First-principles data

| compound | case | theory | remark | result |
|---|---|---|---|---|
| In diffusion along the coincidence interface of Rh(111) with Al-terminated α-Al2O3(0001) | matched at 3:1 surface cells, rotated by 30°, Al2O3 strained by -2.2% and -2.2% | DFT (r2SCAN) | this method missed its lab check; an idealized interface; the cell's two interfaces act on each other across the thin layer | activation energy including any defect formation (along [-101]) 1.82 eV; activation energy including any defect formation (along [1-21]) 1.82 eV; activation energy in the easiest direction minus the bulk's -1.61 eV; activation energy in the easiest direction minus the bulk's, plus the segregation energy -1.98 eV |
| O migration in bulk Ru | - | DFT (r2SCAN) | this method missed its lab check | activation energy including any defect formation 1.13 eV |
| grain boundary diffusion of Mn along the Σ5 (310)[001] symmetric tilt grain boundary in fcc Rh | - | DFT (PBEsol) | the same calculation in r2SCAN missed its lab check | activation energy including any defect formation (along [001]) 1.22 eV; activation energy including any defect formation (along [1-30]) 1.40 eV; activation energy in the easiest direction minus the bulk's -2.69 eV; activation energy in the easiest direction minus the bulk's, plus the segregation energy -2.62 eV |
| Re migration in bulk Ir | - | DFT (r2SCAN) | this method missed its lab check; not relaxed in its magnetic state | activation energy including any defect formation 4.99 eV |